Simulation summary

Cu2 Sc1 (I4/mmm), -0.8% (001) biaxial strain
functional: PET-MAD-S 1.6 (machine-learned potential)
E_strained − E_unstrained: 0.834 meV/atom
mean in-plane stress σ∥ (positive = tensile): -1.124 GPa

Ge1 Ni2 Zn1 Zr2 (Amm2), +2% strain along the [010] axis, no transverse cell relaxation
functional: MACE-MPA-0 (machine-learned potential)
E_strained − E_unstrained: 3.995 meV/atom
uniaxial stress (+ tensile, − compressive): 4.001 GPa

N5 Nb2 Ti2 V1 (I4mm), -1% (100) biaxial strain
functional: BLYP
remark: doubtful
E_strained − E_unstrained: 2.772 meV/atom

HfZrO4 (P-4m2), +1% biaxial strain in the (110) plane, other dimensions held
functional: MACE-MPA-0 (machine-learned potential)
E_strained − E_unstrained: 2.941 meV/atom
mean in-plane stress σ∥ (positive = tensile): 3.969 GPa

Ga1 Ge1 H1 Sr1 (P3m1), +2% (10-10) biaxial strain, out-of-plane dimension fixed
functional: PET-OMat-S+D3(BJ) (machine-learned potential)
E_strained − E_unstrained: 5.626 meV/atom
mean in-plane stress σ∥ (positive = tensile): 2.281 GPa

anti-CdCl2-type Cs2O (R-3m), +1.2% biaxial strain in the (0001) plane
functional: r2SCAN+D3(BJ)
E_strained − E_unstrained: 0.748 meV/atom
mean in-plane stress σ∥ (positive = tensile): 0.298 GPa

8H-ZnS (P63mc), -2% biaxial strain in the (0001) plane
functional: Stillinger-Weber (force field)
E_strained − E_unstrained: 6.528 meV/atom
mean in-plane stress σ∥ (positive = tensile): -3.062 GPa

Fe (I4/mmm), [100]–[001] shear strain: +4.5%
functional: MEAM (force field)
remark: doubtful
E_strained − E_unstrained: 6.122 meV/atom
shearing stress (τ): 3.693 GPa

C3 Si3 Sn2 (Cm), +2.25% strain along the [001] axis, no transverse cell relaxation
functional: PET-OMat-S (machine-learned potential)
E_strained − E_unstrained: 5.853 meV/atom
uniaxial stress (+ tensile, − compressive): 5.260 GPa

Ba4 O15 Pb1 Ti5 (P4/mmm), +0.75% (001) biaxial strain
functional: PET-MAD-S 1.6 (machine-learned potential)
E_strained − E_unstrained: 1.432 meV/atom
mean in-plane stress σ∥ (positive = tensile): 2.392 GPa

Al1 As4 Ga2 In1 (P-4m2), -3.6% strain along the [100] axis, no transverse cell relaxation
functional: PET-OMAD-S+D3(BJ) (machine-learned potential)
E_strained − E_unstrained: 11.67 meV/atom
uniaxial stress (+ tensile, − compressive): -4.596 GPa

Al4 Ni3 Pt1 (R3), +1% strain along the [0001] axis, no transverse cell relaxation
functional: PET-OMAD-S (machine-learned potential)
E_strained − E_unstrained: 0.974 meV/atom
uniaxial stress (+ tensile, − compressive): 2.467 GPa